compound  space group  system  theory  remark  result
Mo$_7$RuN$_8$  P$\bar{3}$m1  ε$_{biax}$ = -1% in the (0001) plane  PBEsol  -  D(E) averaged from about 0.4 eV below to about 0.4 eV above E$_F$ 0.468 states/eV per atom; energy relative to the unstrained structure 4.852 meV atom⁻¹; ⟨σ$_∥$⟩ (tension positive) -7.579 GPa
hexagonal Mg$_2$Ni  -  ε$_{biax}$ = -2.4% in the (10$\bar{1}$0) plane  revPBE  -  D(E) averaged from about 0.4 eV below to about 0.4 eV above E$_F$ 0.475 states/eV per atom
Nb$_5$Si$_3$  I4/mcm  -  PBEsol  -  D(E) averaged from about 0.4 eV below to about 0.4 eV above E$_F$ 0.421 states/eV per atom
spinel FeCr$_2$O$_4$  -  ε$_{biax}$ = -1% in the (001) plane  r²SCAN+rVV10  doubtful  D(E) averaged from about 0.4 eV below to about 0.4 eV above E$_F$ 0.384 states/eV per atom; electron spin polarization in an energy window around E$_F$ 98.26 %
Ba3Pb2SnO9  Cmmm  at 10 GPa  r2SCAN  doubtful  D(E) averaged from about 0.4 eV below to about 0.4 eV above E$_F$ 0.019 states/eV per atom
NbMo$_3$N$_4$  C2/m  under biaxial strain of +1% in the (010) plane, other dimensions fixed  r2SCAN  -  D(E) averaged from about 0.4 eV below to about 0.4 eV above E$_F$ 0.440 states/eV per atom
Co3Ni2Si10  Immm  +1.5% biaxial strain in the (001) plane  LAK  -  D(E) averaged from about 0.4 eV below to about 0.4 eV above E$_F$ 0.201 states/eV per atom
Co$_4$Pt$_2$TiNiAl$_8$  Imm2  ε$_{biax}$ = +2% in the (001) plane  PBE  -  D(E) averaged from about 0.4 eV below to about 0.4 eV above E$_F$ 0.550 states/eV per atom; energy relative to the unstrained structure 7.527 meV atom⁻¹; ⟨σ$_∥$⟩ (tension positive) 4.528 GPa
TiN  P6$_3$/mmc  -  PBEsol  -  D(E) averaged from about 0.4 eV below to about 0.4 eV above E$_F$ 0.450 states/eV per atom
Mg$_5$Al  P2/m  -  PBEsol  -  D(E) averaged from about 0.4 eV below to about 0.4 eV above E$_F$ 0.388 states/eV per atom
YFeNi$_4$Se$_8$  F$\bar{4}$3m  at 1.5 GPa  PBEsol  -  D(E) averaged from about 0.4 eV below to about 0.4 eV above E$_F$ 0.702 states/eV per atom; electron spin polarization in an energy window around E$_F$ -20.86 %; largest atomic spin magnetic moment 2.808 Bohr magnetons
Ga$_3$N$_2$Sb  P3m1  -  LDA  doubtful  D(E) averaged from about 0.4 eV below to about 0.4 eV above E$_F$ 0.216 states/eV per atom
AgInPBr  P2/m  at 1.5 GPa  LDA  -  D(E) averaged from about 0.4 eV below to about 0.4 eV above E$_F$ 0.285 states/eV per atom
AuIn$_5$Se$_8$  F$\bar{4}$3m  -  PBEsol  -  D(E) averaged from about 0.4 eV below to about 0.4 eV above E$_F$ 0.253 states/eV per atom
HfZrTi2Si2Ge2  Pm  -1% biaxial strain in the (100) plane  PBEsol  -  D(E) averaged from about 0.4 eV below to about 0.4 eV above E$_F$ 0.377 states/eV per atom
HfTiVN$_3$  P$\bar{3}$m1  P$\bar{3}$m1 atomic arrangement with 0% mixed pairs  PBE  -  D(E) averaged from about 0.4 eV below to about 0.4 eV above E$_F$ 0.502 states/eV per atom
Ta$_4$AlC$_3$  P6$_3$/mmc  ε$_{biax}$ = -1.2% in the (0001) plane  r2SCAN  -  D(E) averaged from about 0.4 eV below to about 0.4 eV above E$_F$ 0.296 states/eV per atom; energy relative to the unstrained structure 6.128 meV atom⁻¹; ⟨σ$_∥$⟩ (tension positive) -6.335 GPa
MnTa$_2$NbO$_8$  Imm2  -  r2SCAN  not the ground state  D(E) averaged from about 0.4 eV below to about 0.4 eV above E$_F$ 0.150 states/eV per atom; electron spin polarization in an energy window around E$_F$ -60.03 %; largest atomic spin magnetic moment 3.913 Bohr magnetons
TaZr$_2$SnSe$_3$S$_5$  P3m1  at the lattice parameters of TaMo$_2$SnSe$_3$S$_5$  PBE+D3(BJ)  -  D(E) averaged from about 0.4 eV below to about 0.4 eV above E$_F$ 0.499 states/eV per atom
ZnNi2O4  Fd-3m  +1% biaxial strain in the (111) plane  PBEsol  -  D(E) averaged from about 0.4 eV below to about 0.4 eV above E$_F$ 0.536 states/eV per atom; electron spin polarization in an energy window around E$_F$ 80.73 %; largest atomic spin magnetic moment 0.806 Bohr magnetons; energy relative to the unstrained structure 1.786 meV atom⁻¹; ⟨σ$_∥$⟩ (tension positive) 3.038 GPa
Mn2CoNiP2  Pmn21  +1.5% biaxial strain in the (001) plane  PBEsol  -  D(E) averaged from about 0.4 eV below to about 0.4 eV above E$_F$ 0.589 states/eV per atom; electron spin polarization in an energy window around E$_F$ -46.03 %; largest atomic spin magnetic moment 2.432 Bohr magnetons; energy relative to the unstrained structure 4.931 meV atom⁻¹; ⟨σ$_∥$⟩ (tension positive) 5.257 GPa
ordered WGe$_{0.5}$Si$_{1.5}$  C2/m  [100] axis strained uniaxially by +1%  RPBE  -  D(E) averaged from about 0.4 eV below to about 0.4 eV above E$_F$ 0.167 states/eV per atom
AlGaNSb  Pc  [001] axis strained uniaxially by +1.5%  LAK  -  D(E) averaged from about 0.4 eV below to about 0.4 eV above E$_F$ 0.064 states/eV per atom
hexagonal yttrium manganese niobium germanide (YMn₃Nb₃Ge₆)  P6mm, #183  biaxial ε∥ = +1.6%, (0001) plane  vdW-DF-C09  -  D(E) averaged from about 0.4 eV below to about 0.4 eV above E$_F$ 0.513 states/eV per atom; electron spin polarization in an energy window around E$_F$ 7.38 %; largest atomic spin magnetic moment 2.148 Bohr magnetons
ordered W$_{0.5}$Mo$_{0.5}$Te$_2$  P2$_1$/m  strained +1.5% in shear between [010] and [001]  PBE  -  D(E) averaged from about 0.4 eV below to about 0.4 eV above E$_F$ 0.327 states/eV per atom
NbSn$_3$O$_8$  R$\bar{3}$m  at 2.5 GPa  LDA  doubtful: the average over energy may be far from the value at the Fermi level itself, and can even change the other way  D(E) averaged from about 0.4 eV below to about 0.4 eV above E$_F$ 0.223 states/eV per atom
AgInI$_4$  P$\bar{3}$m1  -  PBE+D3(BJ)  -  D(E) averaged from about 0.4 eV below to about 0.4 eV above E$_F$ 0.769 states/eV per atom
L12 Pt$_3$Mn  Pm$\bar{3}$m  nonmagnetic calculation  PBEsol  -  D(E) averaged from about 0.4 eV below to about 0.4 eV above E$_F$ 1.868 states/eV per atom; E − E$_{FM}$ (FM-initialized reference) 1297 meV per Mn atom
ScRe$_6$Ge$_6$  P6/mmm  -  LDA  -  D(E) averaged from about 0.4 eV below to about 0.4 eV above E$_F$ 0.756 states/eV per atom
Nb2SSe2Te  P3m1  P3m1 order with 19% unlike pairs  LDA  -  D(E) averaged from about 0.4 eV below to about 0.4 eV above E$_F$ 0.782 states/eV per atom
Cu$_{15}$Al$_4$  P4/mmm  -  PBE  -  D(E) averaged from about 0.4 eV below to about 0.4 eV above E$_F$ 0.319 states/eV per atom
Hf$_5$Zr$_2$C$_7$  I4/mmm  -  LDA  -  D(E) averaged from about 0.4 eV below to about 0.4 eV above E$_F$ 0.151 states/eV per atom